First-principles data

With r2SCAN on HSE06 geometries, we obtain for C on O's site next to Ta on Hf's site in monoclinic HfO2 (space group P21/c) (charge +2, spin 1/2, on the O site with 3 Hf at a mean 2.08 Å, about C1 symmetry, nucleus: O with 1 C at 1.44 Å, 1 Ta at 2.19 Å and 2 Hf at 2.22 to 2.23 Å, 1.44 Å from the atom with the most spin) an oxygen-17 quadrupole coupling constant (QCC) of -6.93 MHz and a net unpaired spin inside the atomic Voronoi polyhedron of 0.074 electrons.